Mo(PF2)2(ads) → Mo(PF2)(ads) + PF2(ads) on Mo(110) was studied in harmonic transition-state theory on r²SCAN+rVV10//rev-vdW-DF2 (remark: the same calculation in rev-vdW-DF2 missed its lab check on barriers; only an estimate, as no saddle converged; a reactant or product has no intact minimum), where its log10 of the backward rate constant in s⁻¹ (300 °C, per site at unit coverages) equals 8.7.

the Al–I bond-breaking step Al[MeC(NMe)2]I2* → Al[MeC(NMe)2]I* + I* on Al3Sc(111) (mixed Al/Sc termination) (Me-amd: N,N'-dimethylacetamidinate) was studied in harmonic transition-state theory on rev-vdW-DF2 (remark: this method missed its lab check on barriers), where its log10 of the backward rate constant in s⁻¹ (300 °C, per site at unit coverages) equals 8.6 and its log10 of the reaction probability per collision from the gas (300 °C) equals 0.0.

Within harmonic transition-state theory on optB88-vdW//rev-vdW-DF2, scission of CH3C(O)CHC(CH2)O* into CH3C(O)CHCCH2* and O* on the (011) face of PtSi terminated by Si (axes b < a < c) (remark: the same calculation in rev-vdW-DF2 missed its lab check on barriers; the surface itself rearranges) is found to have a log10 of the backward rate constant in s⁻¹ (300 °C, per site at unit coverages) of 2.1.

Within harmonic transition-state theory on optB88-vdW//rev-vdW-DF2, the reaction SiN(CH3)2* + H* → HN(CH3)2* + Si* on Si-terminated C54-TiSi2(111) (remark: the same calculation in rev-vdW-DF2 missed its lab check on barriers; the surface itself rearranges; the saddle is only one stage's, and another may be higher; DFT didn't follow the whole path) is found to have a log10 of the backward rate constant in s⁻¹ (300 °C, per site at unit coverages) of 5.8.